{"compound": "a-Ga-Zn-O (cation ratio Ga:Zn = 1:2)", "system": "O atom (bonded to 1 Ga and 3 Zn; 2.89 Å from the defect) at an O vacancy (charge 0; the missing O was bonded to 2 Ga and 1 Zn; nearest metals Ga at 1.5 Å, Ga at 1.6 Å, Zn at 2.0 Å, Zn at 2.7 Å and Zn at 3.6 Å)", "method": "LAK on r2SCAN geometries", "remark": "such values missed their lab check; a learned potential made the glass", "quadrupole coupling C_Q of ¹⁷O [MHz]": 1.82}
{"compound": "loss of H⁺ from [Ru(NH3)4(H2O)2]²⁺ to form [Ru(NH3)4(OH)(H2O)]⁺ in aqueous solution", "method": "PBE0-D3(BJ)/SMD//B3LYP-D4 with 12 explicit outer waters", "remark": "the same calculation in ωB97M-V/SMD missed its lab check; the method's mean absolute error on like measurements is 2.2 log units", "pKa at 25 °C": 6.6}
{"compound": "monoclinic HfO2", "system": "point defect Mo_Hf, charge -3, spin 1/2, about C1 symmetry, nucleus: O with 3 Hf at 2.09 to 2.19 Å and 1 Mo at 2.17 Å, 2.17 Å from the atom with the most spin", "method": "r2SCAN on HSE06 geometries", "remark": "this charge is never the stable one; in a test radical the isotropic part was over 25% off the all-electron value", "isotropic ¹⁷O hyperfine coupling a [MHz]": -1.18, "axial ¹⁷O hyperfine coupling b (A∥ = a + 2b) [MHz]": -3.28}
{"compound": "AlH(CH3)2F(ads) → AlH(CH3)2(ads) + F(ads) on IrAl(110) with mixed Al/Ir termination", "method": "optB88-vdW//rev-vdW-DF2", "remark": "this method puts whole depositions too far uphill; a bond is so stretched that an adsorbate may be little more than its pieces", "reaction energy (each species adsorbed separately) [eV]": 0.86}
{"compound": "TiN(100) (clean surface)", "system": "reaction [C2H3O2]* + Mo(PhEt)2 → [C2H3O2]Mo(PhEt)* + PhEt (Mo(PhEt)2 = bis(ethylbenzene)molybdenum) at a full inhibitor layer of acetic acid (bound by AcOH → C2H3O2* + ½ H2; 5.6 per nm²), less one molecule per cell,, 1.78 nm² supercell, gas pressure 10 Pa", "method": "transition-state theory on r2SCAN+rVV10", "remark": "not checked against measurements; from a constrained structure, not a true saddle; with estimated vibrations", "log10 of the prefactor of the reaction from the adsorbed state in s⁻¹ (250 °C)": 12.8, "log10 of the rate constant of the reaction from the adsorbed state in s⁻¹ (250 °C)": -19.3}
{"compound": "Na at an Ti site in a-TiSi", "system": "unweighted average over sites", "method": "PBEsol on r2SCAN geometries", "remark": "not checked against measurements; a learned potential made the glass; only 1 site gave a value; sites were chosen for an easy hop of the host's atom", "activation energy of the vacancy hop relative to Ti's own (barrier difference less binding) [eV]": -0.91}
{"compound": "diffusion of host Ti atoms along the [1-100](11-21) STGB of HCP titanium", "method": "DFT-PBEsol", "remark": "the same calculation in r2SCAN missed its lab check; not relaxed in its magnetic state; may depend on the cell's width", "migration barrier of the Ti self-interstitial (along [11-2-6]) [eV]": 0.51}
{"compound": "reaction Ru(EtCp)* + H* → Ru* + EtCpH* on Ru(10-15)", "system": "EtCpH: 1-ethylcyclopentadiene", "method": "optB88-vdW//rev-vdW-DF2", "remark": "the same calculation in rev-vdW-DF2 missed its lab check; the saddle is only one stage's, and another may be higher; DFT didn't follow the whole path", "activation barrier from the separately adsorbed reactants [eV]": 1.79}
{"compound": "α-cristobalite SiO2(101) with 4.9 Q³ silanols/nm²", "system": "S atom (in a molecule with no bond to the surface; bonded to H and C; accepting an H bond from O) of intact adsorbed BuSH, at a coverage of 0.61/nm²", "method": "r2SCAN+rVV10", "bond length S-H [Å]": 1.34, "bond length S-C [Å]": 1.83, "hydrogen-bond length from H to its acceptor (accepted from O) [Å]": 2.47, "height above the adsorbate-free surface's top heavy atom [Å]": 1.2}
{"compound": "reaction RhCp(CO)2* + H* → Rh(CO)2* + CpH* on Al/Rh-terminated RhAl(110)", "method": "r2SCAN+rVV10//rev-vdW-DF2", "remark": "the same calculation in rev-vdW-DF2 missed its lab check; the saddle has no imaginary mode on a rigid slab; the saddle is only one stage's, and another may be higher; the barrier may be too low, as DFT didn't follow the whole path; DFT didn't follow the whole path", "activation barrier from the separately adsorbed reactants [eV]": 1.17}
{"compound": "sublimation 1/2 Hf2(dmap)2(OiPr)6(s) → HfC14H33NO4(g)", "system": "hypothetical molecular solid isotypic with the zirconium analogue, ordered approximant of a disordered crystal, P-1, Z(primitive) = 2", "method": "rev-vdW-DF2", "remark": "this method missed its lab check on differences between like compounds; this functional's sublimation energies depend on the pseudopotentials", "static sublimation energy (no vibrations) [kJ/mol]": 167.7, "sublimation enthalpy at 298 K (estimated as the static energy minus 2RT) [kJ/mol]": 162.7}
{"compound": "3C-SiC", "space_group": "F-43m", "system": "Nb on C's site, charge +3, Nb relaxed off the site, like an interstitial beside a vacancy", "method": "DFT-r2SCAN", "displacement of Nb from the lattice site [Å]": 1.36}
{"compound": "C", "space_group": "Fd-3m", "system": "point defect N_i, charge state -1, free-carrier scattering neglected, defect concentration 1 × 10²⁰ cm⁻³", "method": "r2SCAN + T-matrix and Boltzmann transport", "remark": "this method missed its lab check on dopants that give free carriers", "lattice thermal conductivity at 200 K [W/(m K)]": 1960, "lattice thermal conductivity at 400 K [W/(m K)]": 651, "lattice thermal conductivity at 600 K [W/(m K)]": 498}
{"compound": "gaseous CF2ClCF2Cl", "system": "name: 1,2-dichlorotetrafluoroethane", "method": "binary-encounter-Bethe (BEB) theory on Hartree-Fock orbitals with an ωB97M-V threshold", "peak total electron-impact ionization cross section [Å²]": 11.6}
{"compound": "substitutional vanadium at the Mo site with an adjacent H adatom in free-standing monolayer 2H-MoS2", "method": "r2SCAN+rVV10", "remark": "a lower bound, as the guest's own compounds aren't counted; not checked against measurements", "formation energy when neutral (Mo-rich, with V from bcc V and H from H2 gas) [eV]": 0.27, "formation energy when neutral (S-rich, with V from bcc V and H from H2 gas) [eV]": -2.50}
{"compound": "the reaction Al(CH3)3Cl* + MoO2Cl* → Al(CH3)2Cl* + MoO2(CH3)Cl* on Mo(111)", "method": "r2SCAN+rVV10//rev-vdW-DF2", "remark": "this method puts whole depositions too far uphill", "reaction energy (each species adsorbed separately) [eV]": -1.35}
{"compound": "bare Ge(100), with buckled dimers (p(2×2))", "system": "etch step CH3Cl(g) → CH3 (on 1 Ge) + Cl (on 1 Ge) (CH3Cl breaking its C-Cl bond), 1.28 nm² cell", "method": "HSE06-D3(BJ)//r2SCAN+rVV10", "remark": "not checked against measurements", "adsorption energy before reaction (negative if bound) [eV]": -0.56, "reaction energy (from the separated reactants to the product) [eV]": -2.33}
{"compound": "HfZrO4", "space_group": "Pc", "system": "Si on Hf's site next to interstitial O, polar orthorhombic phase, Hf and Zr in alternate (001) planes, charge 0, atom: Si with 6 O at 1.74 to 1.89 Å, part of the defect", "method": "HSE06 ΔSCF on r2SCAN geometries", "remark": "such values missed their lab check; the frozen core may make Si's shifts 10 to 20% too large", "core-level Si 2p binding-energy shift (relative to Si on Hf's site at charge 0) [eV]": -0.19}
{"compound": "bare Cu(100)", "system": "ordered monolayer of the phosphonic acid C4H11O3P (R-PO(OH)2 → RPO3H* + ½ H2, R = butyl)", "method": "BEEF-vdW on rev-vdW-DF2 geometries", "remark": "not checked against measurements; a small difference, which magnifies errors; at one density or more, a proton has passed between the heads, so the equation gives their average form", "reaction energy per added molecule (on going from 4.51 to 5.26 per nm², negative if favourable) [eV]": -1.0}
{"compound": "β-Si3N4", "space_group": "P63/m", "system": "Bi on Si's site", "method": "DFT-r2SCAN", "unpaired electrons (charge +1)": 0.0, "unpaired electrons (charge 0)": 1, "unpaired electrons (charge -1)": 0.0, "unpaired electrons (charge -2)": 1, "unpaired electrons (charge -3)": 0.0, "local moment on the Bi atom (charge 0, in its PAW sphere) [μB]": 0.00}
{"compound": "aqueous cleavage of the Si-N bond of SiF-NH at a corner of the cage Si4(NH)6, whose other corners bear H (a cluster model of silicon nitride) by water", "system": "in neat water with 3 additional explicit waters, associative route", "method": "ωB97M-V/SMD//B3LYP-D4", "remark": "this method missed its lab check; ωB97M-V's Si-N barriers are far below those from measured etch rates", "Gibbs energy barrier at 25 °C (largest rise from the reactants or any minimum reached first) [kJ/mol]": 76.7, "log10 of the Eyring rate per bond in s⁻¹ (25 °C, in pure water)": -0.6}
{"compound": "layered hexagonal (held flat) Al0.75Sc0.25N with Ga on 33.3% of the cation sites", "system": "stress-free, one quasi-random Al20Ga16Sc12N48 cell", "method": "DFT-PBEsol", "remark": "not checked against measurements", "energy relative to the wurtzite phase [meV per formula unit]": 171.4}
{"compound": "amorphous InGaZnO4 of low density (5.24 g/cm³)", "system": "O atom (bonded to 1 In and 2 Ga; to 1 In, 2 Ga and 1 Zn without the defect; 3.97 Å from the defect) at an O vacancy holding one H (charge +1; as H on metal; the missing O was bonded to 2 In and 2 Zn; nearest metals In at 2.0 Å, Zn at 2.2 Å, In at 2.2 Å, Zn at 2.3 Å and Ga at 3.4 Å)", "method": "LAK on r2SCAN geometries", "remark": "such values missed their lab check; a learned potential made the glass; the sign means little, as η is near 1", "quadrupole coupling C_Q of ¹⁷O [MHz]": 4.35}
{"compound": "Sn in place of one Mo atom 2.4 Å below the Si-terminated Mo3Si(110) surface", "method": "BEEF-vdW on rescaled rev-vdW-DF2 geometries", "remark": "the same calculation in rev-vdW-DF2 missed its lab check on pure metals; metastable, as a structure with a displaced host atom lies lower", "substitution energy (Sn taken from solid α-Sn, Mo returned to solid Mo) [eV]": 2.87, "segregation energy (from the like site 4.1 Å deep, negative if this site is favored) [eV]": -0.03}